First-principles data

Compound, Symmetry, Case, Method, Remark, Surface energy per unit area [J/m^2]
NaO3, Imm2, "(110) surface, 13.4 Å film", TM, doubtful: it includes the strain energy of another functional's geometry, 0.17
Pt2Pd2Sn(001) surface, No. 12, 13.3 Å thin film, hybrid DFT (HSE06), doubtful: it includes the strain energy of another functional's geometry, 1.80
Ti2ZnSn, I4/mmm, "(100) surface, 4.0 Å film", DFT (PBEsol), -, 1.59
Co4PtNi4(110) surface, No. 139, 21.2 Å thin film, DFT (r2SCAN), "doubtful: the run may have ended in a false, metastable or unconverged electronic or spin state", 2.72